Simulation summary

- monoclinic Cs$_2$HfF$_4$Cl$_2$ (C2/m): r2SCAN+D3(BJ)-ATM calculated largest spacing between adjacent energy levels near the Fermi level 6.363 eV, calculated HOMO-LUMO gap 6.363 eV
- Pt2CuAl (I4/mmm): SOGGA lowest optical-branch frequency at the BZ center (negative for an imaginary mode) 100.5 cm-1
- orthorhombic SrO$_2$ (Cmcm), (100) slab, slab thickness = 7.7 Å: LDA electron affinity (EA) 1.13 eV
- monoclinic Sr$_3$CaSn$_4$O$_{12}$ (Pm), neutral missing O atom (v$_{\mathrm{O}}$) (site 3 of 8), vs. pure elements, 40 atoms/cell: PBEsol+D3(BJ) (remark: doubtful: it includes the strain energy of another functional's geometry) ΔE$_f$ 4.42 eV
- tetragonal Hf$_3$Zr$_2$CN$_4$ (I4mm), (110) slab, slab thickness = 9.1 Å: r²SCAN E$_{vac}$ − E$_F$ 2.14 eV
- Nb5Mn (P4/mmm): r²SCAN average DOS within approximately ±0.2 eV of the Fermi level 0.923 states/eV per atom
- trigonal CoAuAgSn$_2$ (P3m1), neutral missing Au atom (v$_{\mathrm{Au}}$), vs. pure elements, 30 atoms/cell: r²SCAN (remark: doubtful) ΔE$_f$ 0.52 eV
- MnAt2 (C2/m), neutral Li interstitial, 36-atom cell: optB88-vdW (remark: doubtful) net spin magnetic moment per cell 0.007 Bohr magnetons, largest on-site spin moment 4.236 Bohr magnetons
- triclinic K$_3$BiO$_4$ (P-1), (010) slab, slab thickness = 12.3 Å: PET-OMat-S (machine-learned potential) surface energy per unit area 0.45 J/m2
- trigonal Hf$_2$Zr$_3$N$_4$ (P-3m1): LDA average DOS within approximately ±0.2 eV of the Fermi level 0.515 states/eV per atom
- orthorhombic Ba$_4$BiI$_5$ (Immm), neutral missing Ba atom (v$_{\mathrm{Ba}}$) (7-fold site), 30-site supercell: r²SCAN (remark: doubtful) largest on-site spin moment 0.617 Bohr magnetons
- tetragonal Hf$_2$GeAs$_3$ (P-4m2), neutral missing Ge atom (v$_{\mathrm{Ge}}$), vs. pure elements, 24 atoms/cell: PET-OMat-S (machine-learned potential) ΔE$_f$ 0.34 eV
- SnPtSe4 (C2/m), S substituting for Se (next to 2 Pt and 1 Sn), 1 in 24: r2SCAN+D3(BJ)-ATM (remark: doubtful: the reference from which the result counts may be unsound) substitution energy E$_{sub}$ -0.08 eV
- tetragonal Sr$_8$Mg$_4$In$_{12}$Al$_{15}$Cd (I-4m2): OFR2 average DOS within approximately ±0.4 eV of the Fermi level 0.273 states/eV per atom
- In2Ga3AlN6 (R3), P substituting for N (site 4 of 4), 1 in 12: r²SCAN cell parameter a 5.801 angstrom, lattice constant c 16.24 angstrom, mean dopant–neighbour distance over the 4 closest atoms 2.300 angstrom, relative change in mean atomic volume 4.796 %
- monoclinic BeP$_2$ (P2$_1$/c): PBEsol+D3(BJ) (remark: doubtful: it includes the strain energy of another functional's geometry) ΔH$_f$ -0.28 eV atom⁻¹
- GeBiTe3 (P21/m): r2SCAN+rVV10 ΔH$_f$ -0.11 eV atom⁻¹
- rhombohedral Te$_4$O$_9$ (R-3): DD-r2SCANH calculated largest spacing between adjacent energy levels near the Fermi level 4.253 eV, calculated HOMO-LUMO gap 4.253 eV
- FeNb2S6 (C2/m): PBEsol average DOS within approximately ±0.2 eV of the Fermi level 0.306 states/eV per atom, spin polarisation of the electronic states near the Fermi level -49.60 %, largest on-site spin moment 2.385 Bohr magnetons
- cubic ZrTaCo$_4$ (F-43m), Al at the Co position (Al$_{\mathrm{Co}}$), 1 out of 16: PBEsol average DOS within approximately ±0.4 eV of the Fermi level 1.286 states/eV per atom, net spin magnetic moment per cell 0.000 Bohr magnetons, largest on-site spin moment 0.000 Bohr magnetons
- monoclinic CoCu$_3$Ni (Cm): r²SCAN magnetic moment per atom 0.46 μ_B/atom
- tetragonal Y$_4$Ru$_3$Ni (I4/mmm): HISS average DOS within approximately ±0.2 eV of the Fermi level 0.434 states/eV per atom
- monoclinic MgBi$_2$O$_4$ (C2/m): HSE06 calculated largest spacing between adjacent energy levels near the Fermi level 3.325 eV, calculated HOMO-LUMO gap 3.325 eV
- cubic TaRuNi$_4$ (F-43m), neutral Ru on the Ta site (Ru$_{\mathrm{Ta}}$), vs. pure elements, 24 atoms/cell: GAM (remark: doubtful: it includes the strain energy of another functional's geometry) ΔE$_f$ 1.43 eV